crystal & space group & theory & modulus of rigidity (G) [GPa] & modulus of elasticity [GPa] \\
\hline
Sc9V6C14 & No. 12 & DFT (r2SCAN) & 132 & 321 \\
Y3Si6N11 & P4bm & DFT (r2SCAN) & 102 & 251 \\
Ti4Ir2N3 & No. 164 & DFT (r2SCAN) & 146 & 373 \\
Ti2WO7 & No. 12 & DFT (r2SCAN) & 71 & 184 \\